Computed values

| compound | system | theory | remark | result |
|---|---|---|---|---|
| interstitial O near the interface of amorphous HfO2 on amorphous Al2O3 | 3.2 Å into the amorphous HfO2 from interface 2, bonded to 1 Al + 1 Hf + 1 O at charge +2, bonded to 1 Al + 2 Hf at charge -2 | r2SCAN | one site in one model; one charge is only metastable; the glass itself may hold the carrier; includes a wider rearrangement of the stack; not converged with the cell's size; its depth differs with its charge; the same calculation in HSE06 missed its lab check | ε(+2/+1) − E<sub>VBM</sub>, a-HfO<sub>2</sub> -0.24 eV |
| Hf-site Nb near the a-HfO<sub>2</sub>/a-SiO<sub>2</sub> interface | interface 2, depth 0.2 Å into a-HfO<sub>2</sub>, 7 oxygen neighbors | TASK | one site in one model; a metastable level in HSE06; not converged with the cell's size; the same calculation in HSE06 missed its lab check | ε(-1/-2) − E<sub>VBM</sub>, a-HfO<sub>2</sub> 4.26 eV |